[r²SCAN+rVV10] SnO2 in the rutile structure, stress-free, space group P42/mnm (remark: not checked against measurements): mean bond length of Sn = 2.061 Å, shortest bond of Sn = 2.053 Å, effective coordination number of Sn = 6, largest displacement of Sn from its ideal site = 0.00 Å, largest displacement of O from its ideal site = 0.01 Å
[r²SCAN+rVV10] α-PbO2-type (TiO2)_8 cell with 3 Ti → Sn, one quasi-random cell, stress-free, space group P1 (remark: not checked against measurements; the α-PbO2-type cell's phonons weren't tested): mean bond length of Sn = 2.046 Å, effective coordination number of Sn = 5.9, mean bond length of Ti = 1.945 Å, effective coordination number of Ti = 5.4
[r²SCAN+rVV10] anatase (TiO2)_8 containing 4 substitutional Sn at Ti positions, one quasi-random cell, stress-free, space group P2221 (remark: not checked against measurements): mean bond length of Sn = 2.042 Å, effective coordination number of Sn = 5.9, mean bond length of Ti = 1.963 Å, effective coordination number of Ti = 6
[r²SCAN+rVV10] TiO2 in the rutile structure with Sn occupying 5 of the Ti sites in 8 formula units, one quasi-random cell, stress-free, space group Imm2 (remark: not checked against measurements): mean bond length of Sn = 2.053 Å, shortest bond of Sn = 2.020 Å, effective coordination number of Sn = 6, largest displacement of Sn from its ideal site = 0.03 Å, mean bond length of Ti = 1.965 Å, shortest bond of Ti = 1.906 Å